Simulation summary

We ran LDA on a neutral vacant yttrium site (site 1 of 2) in orthorhombic LaY₃As₄ [Cmmm] (48-atom cell, from the pure elements) (remark: doubtful: it includes the strain energy of another functional's geometry) and found that its formation energy is 6.8 eV.
We ran PBEsol on a (101̄0) slab of hexagonal Hf₆GaSb₂ [P6̄2m] (6.5 Å film) and found that its E_surf is 1.8 J/m2.
When a (101̄1) slab of trigonal Sn₃As₂S₆ [P3̄] (4.4 Å film) is calculated with HSE06, the calculated band gap is 1.1 eV.
We ran PET-OMat-S (machine-learned potential) on zinc on the iron site (site 2 of 4) in monoclinic Y₃TiFe₈ [Cm] (1 in 24) and found that its energy of substitution is -0.1 eV.
We ran PBEsol on a (100) slab of tetragonal Ti₅IrGa₂ [I4/mmm] (4.5 Å film) and found that its E_vac − E_F is 4.6 eV.
We ran HSE06 on Ga substituting for Cu in stannite Cu2CdSiTe4 [I-42m] (1 in 8) (remark: doubtful) and found that its calculated maximum bandgap in the neighbourhood of the Fermi energy is 0.666 eV and its net magnetic moment of the simulation cell (spin only) is 0.000 μ_B.
When silicon on the aluminum site (next to 6 Al and 8 Ru) in orthorhombic Ru₃AuAl₄ [Pmmm] (1 in 16) is calculated with HSE06, the energy of substitution is 0.2 eV.
We ran MS-PBEl on a (110) slab of tetragonal Mg₅La₂Y [I4/mmm] (12.9 Å film) and found that its electronic density of states near the Fermi level (within about 0.2 eV) is 0.982 states/eV per atom.
When orthorhombic RbLiO [Pnma] is calculated with WC (remark: doubtful: it includes the strain energy of another functional's geometry), the E_form is -1.5 eV/atom.
We ran PBEsol on CsHg2TlTeSe3 [P1] and found that its G_VRH is 7.02 GPa, its Young's modulus E in the Hill approximation is 18.03 GPa, its highest zone-center phonon frequency of the computed cell is 234.3 cm-1, its median optical excitation energy is 3.495 eV, its mixing energy relative to CsHg₂TlTe₄ and CsHg₂TlSe₄ in the I222 structure is 4.310 meV atom⁻¹ and its Poisson's ratio from the Hill-averaged bulk and shear moduli is 0.284.
We ran HSE06 on zinc on the aluminum site in tetragonal Hf₂PtAl₂ [P4/mbm] (1 in 16) and found that its energy of substitution is 0.9 eV.
We ran HISS on a (010) slab of orthorhombic NbPtSi [Pnma] (3.8 Å film) and found that its electronic density of states near the Fermi level (within about 0.2 eV) is 0.450 states/eV per atom.
We ran PBEsol on a (010) slab of monoclinic ordered In₀.₄Ga₀.₆As₀.₆Sb₀.₄ [Cm] (4.2 Å film) and found that its E_surf is 0.4 J/m2.
We ran r2SCAN on a (101̄0) slab of hexagonal Sr₆RhSb₂ [P6̄2m] (15.0 Å film) and found that its E_surf is 0.4 J/m2.
When cubic Sr₂TiSnO₆ [Fm3̄m] is calculated with rigid-ion Morse (force field), the G_VRH is 93.04 GPa, the Young's modulus E in the Hill approximation is 234.3 GPa, the Poisson's ratio from the Hill-averaged bulk and shear moduli is 0.259, the longitudinal sound velocity v_l (polycrystalline) is 7.078 km s⁻¹, the speed of sound (shear waves, polycrystal) is 4.037 km s⁻¹ and the Debye temperature from elastic constants is 572.0 K.
We ran vdW-DF-cx on cobalt on the copper site in monoclinic Sr₂Cu₂HfSe₅ [C2/m] (25% Co) and found that its net magnetic moment of the simulation cell (spin only) is 2 μ_B and its highest spin moment of any atom is 1.819 μ_B.
When a (010) surface slab of PtNi₂ (about 11 Å thick, with Pd for the outermost Ni) is calculated with HSE06 (remark: doubtful: the cells may be in different spin or electronic states, so their differences needn't come from the stated change), the electronic density of states near the Fermi level (within about 0.2 eV) is 0.216 states/eV per atom, the spin polarization near the Fermi level is 4.43 % and the highest spin moment of any atom is 1.331 μ_B.
We ran HLE17 on a 2D sheet of monoclinic HfSnS₄ [C2/c] (1 layer) and found that its directional harmonic mean hole mass ⟨1/m_h*⟩⁻¹ is 0.570 m_e.
We ran MACE-MPA-0 (machine-learned potential) on rhombohedral Sr₂OsRhO₆ [R3̄] and found that its E_form is -1.9 eV/atom.
We ran HISS on P substituting for Sb (site 2 of 4) in In5AlAs2Sb4 [P1] (1 in 12) (remark: doubtful) and found that its calculated maximum bandgap in the neighbourhood of the Fermi energy is 0.389 eV and its calculated HOMO-LUMO energy gap ΔE_HL is 0.389 eV.
We ran HSEsol on neutral antisite arsenic on the zirconium sublattice (14-fold site) in trigonal Zr₆RhAs₂ [P31m] (27-atom cell) and found that its electronic density of states near the Fermi level (within about 0.4 eV) is 0.532 states/eV per atom.
We ran r2SCAN on a (112̄0) slab of trigonal Ge₃Si₂C [P3m1] (7.3 Å film) and found that its E_surf is 0.7 J/m2.
We ran vdW-DF2 on triclinic AuAg₄Sn [P1̄] and found that its electronic density of states near the Fermi level (within about 0.4 eV) is 0.287 states/eV per atom.
When Ni5Ga2Si [I4/mmm] is calculated with PBEsol (remark: without LO-TO splitting), the highest optical phonon frequency at Γ is 305 cm-1.
When a neutral Se-on-Ge antisite (site 5 of 5) in SnGe5Se3Te3 [Cm] (36-atom cell) is calculated with r2SCAN, the average outward breathing displacement of the defect's nearest neighbours is 0.087 Å and the maximum atomic displacement in the host lattice is 0.350 Å.
When Rb2Sc2Bi2Se [I4/mmm] is calculated with MS-B86bl, the electronic density of states near the Fermi level (within about 0.4 eV) is 0.267 states/eV per atom.
When trigonal Mg₃IrCu₂ [P3̄m1] is calculated with SevenNet-l3i5 (machine-learned potential), the G_VRH is 26.75 GPa, the Young's modulus E in the Hill approximation is 73.56 GPa, the elastic constant C11 is 157.0 GPa, the elastic constant C12 is 78.91 GPa, the elastic constant C13 is 62.14 GPa and the elastic constant C33 is 161.0 GPa.
When ZnIr2Te4 [I41/amd] is calculated with r2SCAN, the length of lattice vector a is 7.954 Å and the unit cell dimension c is 11.25 Å.
When a neutral vacant sulfur site (site 1 of 2) in orthorhombic Zn₆S₃Se₂Te [C222] (24-atom cell) is calculated with HSE06, the average outward breathing displacement of the defect's nearest neighbours is -0.035 Å and the maximum atomic displacement in the host lattice is 0.704 Å.
We ran r2SCAN+rVV10 on a 2D sheet of CaMnCl₄ and found that its highest spin moment of any atom is 4.587 μ_B.
When indium on the gallium site in trigonal GaAl₅P₄As₂ [P3m1] (1 in 4) is calculated with r2SCAN, the length of lattice vector a is 3.932 Å, the unit cell dimension c is 19.25 Å, the average distance from the dopant site to its 4 nearest neighbors is 2.541 Å and the relative change in volume per atom is 0.975 %.
We ran HISS on the (110) surface of CsInBr3 [Fm-3m] (16.1 Å film) and found that its calculated band gap is 2.1 eV.